Computed values

Compound & Space group & Theory & Remark & Result \\
\hline
C14H14Mn2N2O16P2 & P-1 & r²SCAN+rVV10 & - & elastic constant (C45) 15.6 GPa; elastic constant (C46) -9.0 GPa; elastic constant (C56) -12.5 GPa \\
Pb2PtO4 & Pbam & r2SCAN & - & elastic constant (C11) 48.2 GPa; elastic constant (C12) 65.6 GPa; elastic constant (C13) 39.2 GPa; elastic constant (C22) 107 GPa; elastic constant (C23) 43.8 GPa; elastic constant (C33) 161 GPa \\
Ca2CuAg & P21/m & r2SCAN & - & elastic constant (C44) 21.7 GPa; elastic constant (C55) 17.2 GPa; elastic constant (C66) 23.4 GPa; elastic constant (C15) 3.2 GPa; elastic constant (C25) 0.1 GPa; elastic constant (C35) -5.0 GPa \\
Fe3Ni & P4/mmm & r2SCAN & elastically unstable & elastic constant (C11) 191 GPa; elastic constant (C12) 225 GPa; elastic constant (C13) 149 GPa; elastic constant (C33) 237 GPa; elastic constant (C44) 99.4 GPa; elastic constant (C66) 93.4 GPa \\
ZnGa6Sn2 & C2/m & r2SCAN & - & elastic constant (C46) -2.5 GPa \\
LaCoRhAs2 & P4/nmm & r2SCAN & - & elastic constant (C11) 233 GPa; elastic constant (C12) 82.8 GPa; elastic constant (C13) 104 GPa; elastic constant (C33) 237 GPa; elastic constant (C44) 86.7 GPa; elastic constant (C66) 70.9 GPa \\
Gd2SCl4 & C2/c & r2SCAN & - & elastic constant (C44) 40.4 GPa; elastic constant (C55) 28.6 GPa; elastic constant (C66) 14.6 GPa; elastic constant (C15) 0.5 GPa; elastic constant (C25) 0.3 GPa; elastic constant (C35) -6.0 GPa \\
AgAlSbS4 & Imma & r2SCAN & - & elastic constant (C11) 108 GPa; elastic constant (C12) 43.3 GPa; elastic constant (C13) 52.5 GPa; elastic constant (C22) 118 GPa; elastic constant (C23) 73.6 GPa; elastic constant (C33) 96.3 GPa \\